crystal; symmetry; case; functional; remark; result
MnFe₂; P3̄m1; -; DFT (PBEsol); -; "density of states within about 0.2 eV of the Fermi level 1.185 states/eV per atom; spin polarisation near the Fermi level 52.37 %; largest spin moment on one atom 2.094 μB"
Hf₂ZrWC₄; C2/m; -1.5% (100) biaxial strain; DFT (PBEsol); -; "density of states within about 0.2 eV of the Fermi level 0.287 states/eV per atom; energy relative to the unstrained cell 9.855 meV/atom; mean in-plane stress, positive in tension -9.016 GPa"
Pb₄C₃Ge; Amm2; ε_[001] = +1%, uniaxial; DFT (PBEsol); -; "density of states within about 0.2 eV of the Fermi level 0.194 states/eV per atom; energy relative to the unstrained cell 0.454 meV/atom; uniaxial stress, positive in tension 0.701 GPa"
MnFePt; P3m1; -; DFT-LDA; not the ground state; "density of states within about 0.2 eV of the Fermi level 1.577 states/eV per atom; mean Fermi velocity 2.124 10⁵ m/s; spin polarisation near the Fermi level 8.28 %; largest spin moment on one atom 2.683 μB"
WRu; P4/mmm; -; DFT-LDA; -; "density of states within about 0.2 eV of the Fermi level 0.984 states/eV per atom; mean Fermi velocity 6.060 10⁵ m/s"
Ge₂C₃; R3m; -2.25% (0001) biaxial strain; rev-vdW-DF2; -; "density of states within about 0.2 eV of the Fermi level 0.119 states/eV per atom; energy relative to the unstrained cell 14.71 meV/atom; mean in-plane stress, positive in tension -9.548 GPa"
CuGaBiI; P6₃mc; -; DFT (PBE); -; density of states within about 0.2 eV of the Fermi level 0.527 states/eV per atom
RuCuAl₄; Cmmm; (100) biaxial strain, ε_∥ = -1.5%, ε_⊥ = 0; optB88-vdW; -; "density of states within about 0.2 eV of the Fermi level 0.359 states/eV per atom; energy relative to the unstrained cell 6.232 meV/atom; mean in-plane stress, positive in tension -4.826 GPa"
orthorhombic PtSi; Pnma; +3% biaxial strain in the (001) plane; r2SCAN meta-GGA; -; density of states within about 0.2 eV of the Fermi level 0.231 states/eV per atom
WReSe₄; P6̄m2; -; r²SCAN+rVV10; -; density of states within about 0.2 eV of the Fermi level 0.546 states/eV per atom
Mn₂Ge₂Se₃Te; Pm; ε_[100] = -2.4%, uniaxial; DFT-LDA; -; "density of states within about 0.2 eV of the Fermi level 0.361 states/eV per atom; spin polarisation near the Fermi level -10.61 %; largest spin moment on one atom 4.090 μB"
Ti2HfCN2; Immm; -2.4% biaxial strain in the (100) plane; DFT (PBEsol); -; "density of states within about 0.2 eV of the Fermi level 0.304 states/eV per atom; energy relative to the unstrained cell 23.23 meV/atom; mean in-plane stress, positive in tension -15.53 GPa"
HfPtS₂Te₂; Pm; -; rev-vdW-DF2; -; density of states within about 0.2 eV of the Fermi level 0.188 states/eV per atom
Li₅TiNAs₂; P4/mmm; -; r2SCAN meta-GGA; -; "density of states within about 0.2 eV of the Fermi level 0.105 states/eV per atom; shear modulus (Hill average) 52.79 GPa; Young's modulus (Hill average) 125.0 GPa; elastic constant C11 110.8 GPa; elastic constant C12 39.05 GPa; elastic constant C13 21.63 GPa"
WReSe₂Te₂; P3m1; -; r²SCAN+D3(BJ); -; density of states within about 0.2 eV of the Fermi level 0.614 states/eV per atom
BaAl₄; I4/mmm; ε_[001] = -0.75%, uniaxial; revPBE+SOC; -; density of states within about 0.2 eV of the Fermi level 0.289 states/eV per atom
LaIrSi₃; I4mm; -; SCAN; -; density of states within about 0.2 eV of the Fermi level 0.302 states/eV per atom
Sn₃Sb₂; Pn3̄m; -; r2SCAN meta-GGA; doubtful: the k-mesh, or the interpolation on it, may be too coarse; density of states within about 0.2 eV of the Fermi level 0.328 states/eV per atom
VCr2Sn; Fm-3m; -; DFT (PBEsol); doubtful; "density of states within about 0.2 eV of the Fermi level 0.411 states/eV per atom; mean Fermi velocity 1.777 10⁵ m/s; spin polarisation near the Fermi level -75.69 %; shear modulus (Hill average) 81.38 GPa; Young's modulus (Hill average) 210.3 GPa; elastic constant C11 262.1 GPa"
AgIn; C2/m; +3% (001) biaxial strain; LDA (VWN); -; "density of states within about 0.2 eV of the Fermi level 0.338 states/eV per atom; mean Fermi velocity 11.74 10⁵ m/s"
IrPtSi₂; P2₁/m; +1% (010) biaxial strain; revPBE; -; density of states within about 0.2 eV of the Fermi level 0.153 states/eV per atom
Hf3ZrC4; R-3m; -; AM05; -; density of states within about 0.2 eV of the Fermi level 0.145 states/eV per atom
Ba2PbOsO6; Fm-3m; at 3 GPa; r2SCAN meta-GGA; -; "density of states within about 0.2 eV of the Fermi level 0.524 states/eV per atom; spin polarisation near the Fermi level 88.87 %; largest spin moment on one atom 0.914 μB"
PdAl₂; Fm3̄m; -; TPSS; -; "density of states within about 0.2 eV of the Fermi level 0.382 states/eV per atom; mean Fermi velocity 10.68 10⁵ m/s"